{"formula": "ScRuIrIn", "sg": "Pmmm", "xc": "DFT-r2SCAN", "calculated Eg (with SOC) [eV]": 0.00}
{"formula": "Pb3SnTe4", "sg": "Pm-3m", "xc": "r2SCAN+rVV10 shifted to the HSE06 gap", "optical absorption coefficient for vertical transitions at a wavelength of 589 nm [per μm]": 89, "ideal PCE at 0.5 μm absorber thickness (direct transitions only) [%]": 6.8}